First-principles data

rock-salt LiCl (Fm-3m), +1% biaxial strain in the (110) plane by LDA → calculated energy gap 6.38 eV [expt.: unstrained LiCl (rock salt, Fm-3m): band gap = 9.4 eV (mostly low-temperature values)]
AlN3ScY (#156) by optB88-vdW → cell volume per atom 11.5 Å³ per atom
Al3InN6Sc2 (#8) by r2SCAN → average electron effective mass 0.61 m_e
zinc-blende GeSi by GFN1-xTB (tight binding) → shear modulus (VRH average) 38.81 GPa, Young's modulus (Voigt–Reuss–Hill average) 99.55 GPa, ΔE relative to P63mc -3.36 meV per atom